Calculated properties

At the HISS + one-dimensional multiphonon theory with HSE06 coupling level, Li on Ga's site next to O on N's site in wurtzite GaN (P63mc) (net spin 1 μB at charge 0 and 0 μB at charge -1) (remark: from an extrapolated curve; near or past the s-wave limit, so it only shows fast capture; such values missed their lab check badly, and real capture can be far faster) shows a direct multiphonon hole capture cross-section at 300 K, charge state -1 of 1.9e-14 cm². According to PBEsol, the band of the Si-O stretch of OH bonded to Si (mixed with the bend of OH bonded to Si; motion of the slab's own bonds; the 2nd highest in wavenumber of 3 such; one mode per cell) at the reacting site after the step O-H* + SiMe3Cl → O-SiMe3* + HCl on a-SiO2 (4.1 OH/nm²) (in-plane cell area of 1.5 nm²) (remark: such values missed their lab check in r2SCAN+rVV10; one small patch, and a learned potential made the glass; the product may have lower forms) has a harmonic vibrational frequency of 984 cm-1. At the r2SCAN+rVV10 level, the band of the antisymmetric La-O stretch of OH bonded to three La (mixed with the bend of OH bonded to three La; one mode per cell) at the reacting site before the step O-H* + SiMe3(NMe2) → O-SiMe3* + HNMe2 on hydroxyl-covered (0001) facet of hexagonal-phase La2O3 (10.0 OH/nm²) (in-plane cell area of 1.2 nm²) (remark: not checked against measurements; one of several forms of this termination; less sure, as it couples to atoms that were held) shows an integrated IR absorption intensity per cell, polarised along the surface normal of 1.2 km/mol. At the ωB97X-D3(BJ) level, the gas-phase protolysis Rh(EtCp)(chd) + N2H4 → Rh(NH2NH)(chd) + EtCpH (EtCpH: 1-ethylcyclopentadiene, chd: 1,3-cyclohexadiene) shows a reaction entropy ΔSr (298 K, 1 bar) of 25.6 J/(mol K) and a change in zero-point energy on reaction of -3.1 kJ mol⁻¹. According to r2SCAN+rVV10//rev-vdW-DF2, Al(CH3CH(CH2)CH3)3Cl* → Al(CH3CH(CH2)CH3)2Cl* + CH3CH(CH2)CH3* on the Al/Ru-terminated RuAl(110) surface (remark: the same calculation in rev-vdW-DF2 missed its lab check; a lower path, on which other bonds change too, may exist; the slab's lower magnetic state isn't used) has an activation energy from the adsorbed reactant of 0.72 eV. According to r2SCAN molecular dynamics, the recoil ejection of H from the surface of Ge(100)-(2×1) with H-saturated dimers (1 H on each dimer Ge) (PKA: outermost H, H-Ge bonds to the surface: 1, polar angle 50° from the outward normal, random unblocked azimuth, 1.28 nm² cell, 0 K) (remark: not checked against measurements) has an outward kinetic energy of the emitted hydrogen atom far from the surface, estimated for a recoil of 3.892 eV of 0.04 eV, an outward kinetic energy of the emitted hydrogen atom far from the surface, estimated for a recoil of 5.302 eV of 0.54 eV and an outward kinetic energy of the emitted hydrogen atom far from the surface, estimated for a recoil of 7.343 eV of 1.27 eV. At the LAK on r2SCAN geometries level, 3C-SiC (F-43m) with Cd on 1.56% of the Si sites (7.6×10²⁰ cm⁻³) (periodic array of neutral dopants, at the undoped r2SCAN lattice, no spin-orbit coupling) (remark: not checked against measurements; the valence band edge is ill-defined) shows a calculated center energy of the second-lowest minority-spin in-gap band relative to Ev of 0.82 eV, a calculated minimum of the second-lowest minority-spin dopant-induced band in the gap relative to the valence band maximum of 0.73 eV, a calculated second-lowest minority-spin in-gap impurity band, top above E_VBM of 0.91 eV, a fractional occupancy of the second-lowest impurity band in the band gap, minority spin of 4 %, a Cd weight of the second-lowest minority-spin in-gap impurity band of 18 % and a projection of the second-lowest minority-spin in-gap impurity band onto the atoms adjacent to Cd of 39 %. According to HSE06 on r2SCAN geometries, an O atom (bonded to 2 In and 1 Ga; 2.66 Å from the defect) at interstitial H (charge -1; as a hydroxyl; nearest metals In at 2.6 Å, Ga at 2.7 Å, In at 2.8 Å, Ga at 2.8 Å and In at 2.8 Å) in amorphous In-Ga-Zn-O (In:Ga:Zn = 2:2:1) (remark: such values missed their lab check; a learned potential made the glass; metals trap two of the electrons, and in HSE06 such forms are almost never as stable as charge +1; includes a lasting rearrangement of the glass) has a ¹⁷O quadrupole coupling constant (C_Q) of -4.14 MHz. According to PBEsol ΔSCF on r2SCAN+rVV10 geometries, a Si atom (bonded to 3 H and N, and to 2 Cu of the surface) of intact adsorbed SiH3(NEt2) on pristine copper (111) substrate (θ = 1.14 nm⁻²) (remark: not checked against measurements) has a core-level Si 2p3/2 binding-energy shift (relative to Si bonded to 3 H and N in gaseous SiH3(NEt2), after adding the adsorbate-free surface's work function) of -1.02 eV. At the RPBE//rev-vdW-DF2 level, CH3CH2I* decomposition to CH3CHI* and H* on the (111) face of iridium carrying 3.1 acetylacetonate groups per square nanometer (1.61 nm² cell, acac: acetylacetonate) (remark: the layer rearranges into a higher form than its reference, and a lower one may exist; the layer rearranges into a lower form than its reference; the layer has a lower arrangement that the search missed; the search may have missed a lower arrangement of the layer) shows a transition-state energy relative to the separately adsorbed products of 0.59 eV. According to HSE06, Si on Al's site next to Si on Al's site in α-Al2O3 (R-3c) (charge +1, spin 1/2, about C1 symmetry, nucleus: O with 1 Si at 1.73 Å and 3 Al at 1.89 to 2.07 Å, 1.73 Å from the atom with the most spin) (remark: this charge is never the stable one) has a smallest-magnitude principal value of the ¹⁷O hyperfine tensor of -84.5 MHz, a ¹⁷O principal hyperfine coupling constant (middle by magnitude) of -85.0 MHz, an oxygen-17 hyperfine interaction tensor eigenvalue farthest from zero of -109 MHz and a core contribution to the ¹⁷O Fermi contact term of 4.58 MHz. At the RPBE on PBEsol geometries level, substitutional Sb (Rh site) at the 1/2⟨110⟩ dislocation of edge character in cubic Rh (Fm-3m, No. 225) (1/2⟨110⟩(111) slip system, dislocation line along ⟨112⟩, one defect every 9.3 Å along the dislocation) (remark: the same calculation in r2SCAN missed its lab check in other metals) shows a binding energy to the dislocation (positive = attractive) of 0.59 eV. According to LC-ωPBE-D3(BJ)/SMD//B3LYP-D4, the aqueous oxidation of the Si-H bond of Si(OSiH3)2(SiH3)-H (a cluster model of silicon's native oxide) by H2O2 with F⁻ (stepwise oxidation by 1 molar preassociated etchant with 3 added explicit waters) (remark: this method missed its lab check) has a free energy of the pre-reaction complex with respect to the isolated reactants at 25 °C of 35.4 kJ mol⁻¹, a Gibbs free energy difference ΔG at 25 °C of transition state 1 (Si-O formation accompanied by H transfer) with respect to the sum of the isolated reactants of 52.3 kJ mol⁻¹, a relative Gibbs energy of the intermediate adduct (25 °C, separated reactants taken as zero) of 47.4 kJ mol⁻¹, a G_rel of TS2 (H–O formation + Si–H scission + O–O scission + H transfer, 25 °C, zero at isolated reactants) of 108.5 kJ mol⁻¹ and a ΔG of the product complex vs. separated reactants (25 °C) of -433.8 kJ mol⁻¹. At the PBEsol on HSE06 geometries level, the complex formed by B on the Si site and Al on the Si site (B_Si–Al_Si) in sinoite (Si2N2O) (charge -1, spin 1/2, about C1 symmetry, nucleus: N with 1 B at 1.62 Å, 1 Si at 1.77 Å and 1 Al at 1.90 Å, with the most spin) shows a ¹⁴N isotropic hyperfine coupling constant of 16.8 MHz, a nitrogen-14 anisotropic hyperfine parameter (A∥ − a)/2 of 30.2 MHz, a ¹⁴N NQCC of 3.35 MHz and a local spin population from Voronoi analysis of 0.648 electrons. At the level of a mean-field microkinetic model on r2SCAN+rVV10//rev-vdW-DF2 (worse than guessing on published processes), Ni growth on Ni(111) by thermal ALD with Ni(iPr-dad)2, HI and H2 pulses, in that order (doses: 10 Pa for 2 s then 100 Pa for 10 s then 100 Pa for 10 s, with 5 s purges, iPr-dad: 1,4-diisopropyl-1,4-diazabutadiene) (remark: this model missed its lab check; the model has no sink for the precursor's carbon, so any that stays limits growth; no sign that the precursor is stable) shows an ALD process window, max. temperature (50–400 °C scanned) of 375 °C. According to DD-PBE0 on HSE06 geometries, the complex formed by a N vacancy and C on the N site (V_N–C_N) in c-BN (charge +1, spin 1/2, about Cs symmetry, nucleus: B with 3 N at 1.50 Å, with the most spin) has an a_iso(¹¹B) of 24.7 MHz, an A_dip(¹¹B) (A∥ = A_iso + 2A_dip) of 13.3 MHz, a boron-11 quadrupole coupling constant (QCC) of 3.24 MHz and a local spin population from Voronoi analysis of 0.232 electrons. At the RPBE ΔSCF on r2SCAN+rVV10 geometries level, an I atom (bonded to Ti, and to 2 Ni of the surface) of intact adsorbed TiI4 on pristine NiSi(010) in the Pnma setting with b as the smallest lattice parameter (θ = 0.89 nm⁻²) (remark: not checked against measurements; the thin slab distorts; the surface is metastable, as it has a lower form; partly dissociated, with a bond stretched by over 18%; at best metastable, as a reacted form is lower) shows a core-level I 3d5/2 binding-energy shift (relative to I bonded to Ti in gaseous titanium tetraiodide, after adding the adsorbate-free surface's work function) of -1.97 eV. According to HSE06 on r2SCAN+rVV10 geometries, a nonpolar o-phase (Pbcn) ZrO2 (010) film with 6 layers of metal ions and vacuum on both sides (indexed in a 5.0 × 5.6 × 5.2 Å basis, double-sided H2O adsorption, 1 per side per 26 Å² cell) (remark: not checked against measurements; the Pbcn crystal isn't quite a minimum; the bare film is only metastable; it may have no barrier to the lower form; sensitive to the arrangement of H; only metastable) has an ionization energy shift with respect to the bare film (referenced to the bulk band edge, average of both faces) of 2.54 eV. At the RPBE//rev-vdW-DF2 level, the reaction Ni(iPr-amd)2* + H* → Ni(iPr-amd)* + HiPr-amd* on Al-terminated Ni2Al3(10-11) (HiPr-amd: N,N'-diisopropylacetamidine, iPr-amd: N,N'-diisopropylacetamidinate) (remark: this method puts whole depositions too far uphill) shows a surface reaction energy ΔE, each adsorbate in its own cell of -0.92 eV. According to RPBE, an ordered substitutional alloy with V occupying 1/16 of the Ru sites in Ru (P63/mmc, No. 194) (electrically neutral P-6m2 cell of Ru15V, tensile test along [0001], fully relaxed apart from the imposed strain) (remark: not checked against measurements; earlier instabilities weren't tested; the pure host has one before its peak) has a theoretical tensile strength, taken at the first true-stress peak of 37.4 GPa, an engineering tensile strain at peak stress of 11.2 % and an ideal tensile strength change (σ_alloy − σ_host)/σ_host of -6.0 %. At the harmonic transition-state theory on r2SCAN+rVV10//rev-vdW-DF2 level, the loss of one O atom from adsorbed MoO2Cl2 to the Mo(321) surface, leaving MoOCl2* and O*, at a boron precoverage of 16.2 atoms per nm² (in-plane cell area 1.11 nm²) (remark: the same calculation in rev-vdW-DF2 missed its lab check on clean surfaces' barriers; the search may have missed a lower arrangement of the layer; may be too fast, as any rise to the separated fragments isn't counted) shows a reactive sticking coefficient at 300 °C (log10) of 0.0. At the TASK on r2SCAN+rVV10 geometries level, 2H-MoTe2 (P63/mmc) with Ta on 2% of the Mo sites (2.6×10²⁰ cm⁻³) (bulk layered crystal, periodic array of neutral dopants, at the undoped r2SCAN+rVV10 lattice, no spin-orbit coupling) (remark: not checked against measurements) shows a dopant scattering strength for holes 0.10 eV from the band edge at scattering vector 1.08 Å⁻¹, as rms matrix element times cell volume of 36 eV Å³. At the PBEsol on rescaled r2SCAN geometries level, a free-standing 2.25 nm thick (100) film of HfN (Fm-3m) (10 atomic layers, 300 K, current along [011]) (remark: not checked against measurements) shows a conductance per unit width in the ballistic limit (Fermi energy shifted by -0.2 eV) of 29.1 G₀/nm, a conductance per unit width in the ballistic limit (Fermi energy shifted by -0.1 eV) of 29.4 G₀/nm, a conductance per unit width in the ballistic limit (Fermi energy shifted by +0.1 eV) of 31.6 G₀/nm and a conductance per unit width in the ballistic limit (Fermi energy shifted by +0.2 eV) of 30.9 G₀/nm. According to HSE06, the complex formed by Ca on the Al site and Ca on the Al site (Ca_Al–Ca_Al) in AlN (charge -1, spin 1/2, about Cs symmetry, nucleus: N with 2 Al at 1.84 Å and 2 Ca at 2.21 to 2.27 Å, with the most spin) has a ¹⁴N isotropic hyperfine coupling constant of 17.3 MHz, a nitrogen-14 anisotropic hyperfine parameter (A∥ − a)/2 of 36.0 MHz, a ¹⁴N NQCC of 6.06 MHz, an EFG asymmetry (Vxx − Vyy)/Vzz of 0.33, a local spin population from Voronoi analysis of 0.784 electrons and a net s-electron spin within the atom's projector augmented-wave sphere of 0.016 electrons. According to ωB97M-V/C-PCM//B3LYP-D4, Ta–N bond scission by H3PO4(aq) in the TaO(OH)2-NHTaO(OH)2 cluster model of an oxidized Ta nitride surface (3 added explicit waters, c(etchant) = 1 mol/L, via initial addition of the new group to the metal) (remark: this method missed its lab check; includes the metal's uptake of water; the metal may hold too few waters; forms with a further bridge, which can be much lower, were left out) has a free energy of the pre-reaction complex with respect to the isolated reactants at 25 °C of -127.4 kJ mol⁻¹, a Gibbs free energy change at 25 °C from the separated reactants to transition state 1 (Ta-O bond-forming step) of -130.3 kJ mol⁻¹, a free energy of intermediate 1 (bond not yet cleaved, new ligand other than water bound to the metal) at 25 °C with respect to the separated reactants of -183.0 kJ mol⁻¹, a relative free energy of TS2 at 25 °C (Ta-O bond formation, separated reactants taken as zero) of -150.6 kJ mol⁻¹ and a second-intermediate free energy referenced to the free reactants (bond not yet broken, entering group other than water bonded to the metal, 25 °C) of -199.5 kJ mol⁻¹. According to rev-vdW-DF2, dissociation of adsorbed SiH2I2 into adsorbed SiH2I and adsorbed I on Si-terminated MnP-type RhSi(011) (axes b < a < c) precovered with 12.6 Si atoms/nm² (in-plane cell area 1.58 nm²) (remark: this method missed its lab check on clean surfaces' barriers; the search may have missed a lower arrangement of the layer) has an activation energy from the adsorbed reactant of 0.24 eV, a transition-state energy relative to the separately adsorbed products of 1.23 eV and a transition-state level on the energy profile, with the gas-phase reactant as zero of -0.40 eV. According to PBEsol, a 6-atom iron nucleus on the surface of monolayer MoTe2 (most stable cluster geometry obtained, surface reaction not included) (remark: the same calculation in r2SCAN+rVV10 missed its lab check; a larger cell may hold a lower, longer shape) has a formation energy per atom relative to the bulk metal of 2.04 eV and a binding energy per atom relative to free atoms (positive = bound) of 3.62 eV. According to r²SCAN, Li-for-Ni substitution in amorphous Ni50Zr50 (sample mean, one value per site) (remark: this method missed its lab check; a learned potential made the glass; only 1 site gave a value; sites were chosen for an easy hop of the host's atom) has a relative activation energy for vacancy hopping vs Ni (barrier difference less binding) of -0.33 eV. According to ωB97M-V//ωB97X-D3(BJ), gaseous Fe(CO)3(thf) (name: tricarbonyl(tetrahydrofuran)iron) (remark: not checked against measurements; spin-contaminated) has a vertical electron affinity (VEA) of 0.10 eV, an AEA of 0.60 eV and a first VDE of the corresponding monoanion of 1.20 eV. According to rev-vdW-DF2, I_ad on the Si-terminated NiSi2(111) slab already bearing 1.7 PF3 adsorbates per nm² (in-plane cell area 1.15 nm²) (remark: an adsorbed state may be short-lived) has a net Bader charge of the adsorbate of -0.45 e, a work function change upon adsorption, ΔΦ of 0.19 eV and a maximum harmonic vibrational wavenumber of the adsorbate of 126 cm-1. At the PBE0-D3(BJ)/SMD//B3LYP-D4 level, the aqueous cleavage of the Si-Ge bond of Si(GeH3)2(OH)-GeH3 (a cluster model of SiGe) by HF2⁻ with NH4⁺ (3 further explicit waters, etchant at 1 mol/L, its parts already together, associative path) (remark: this method missed its lab check; the change with temperature is unreliable; ωB97M-V's barriers for Ge and SiGe are far above those from measured etch rates) shows a log10 of the pseudo-first-order Eyring rate constant per bond in s⁻¹ at 80 °C and 1 mol/L preassociated etchant of 1.5. At the r2SCAN-D4//ωB97X-D3(BJ) level, the homogeneous gas-phase protolytic reaction between AlCl2F and HF producing AlClF2 and HCl (remark: the same calculation in ωB97M-V missed its lab check on activation energies; the saddle lies below the separated products) shows a ΔH‡ (298 K, singlet path, vs. separated reactants) of -62.1 kJ mol⁻¹.